DFT results

When Na₃VSe₄ (sodium vanadium selenide) (Pna2₁, #33) is calculated with r2SCAN+rVV10, the total magnetic moment per atom is 0.00 μ_B/atom.